First-principles data

When Zn on Al's site next to a vacancy of N in wurtzite AlN in P63mc (charge -1, spin 1/2, about Cs symmetry, nucleus: Al with 3 N at 1.90 to 1.94 Å, 3.11 Å from the atom with the most spin, mean of 2 alike) is calculated with r²SCAN on HSE06 geometries (remark: the isotropic part lacks core polarization), the isotropic ²⁷Al hyperfine coupling a is 150 MHz and the axial ²⁷Al hyperfine coupling b (A∥ = a + 2b) is 16.2 MHz.